Crystal & Space group & System & Method & Result \\
\hline
LaGaBi$_{2}$ & P6/mmm & antimony replacing bismuth (next to 4 Bi and 4 La), 1 out of 24 & DFT (r2SCAN) & density of states within about 0.4 eV of the Fermi level 0.283 states/eV per atom \\
ordered In$_{0.8}$Ga$_{0.2}$P$_{0.8}$As$_{0.2}$ & I$\bar{4}$m2 & silicon replacing phosphorus (next to 4 In), 1 out of 12 & DFT (r2SCAN) & lattice constant a 4.124 Å; lattice constant c 29.67 Å; mean distance from the doped site to its 4 nearest neighbours 2.553 Å; change in volume per atom 0.495 % \\
Y4CSn2 & I4/mmm & Sb substituting for Sn, 1 in 10 & hybrid DFT (HSE06) & calculated gap between filled and empty levels 0.000 eV \\
Mo$_{12}$Ir$_{2}$PtAl & Pmm2 & neutral interstitial hydrogen atom, 32 atoms per supercell & HSE03 & density of states within about 0.4 eV of the Fermi level 0.713 states/eV per atom \\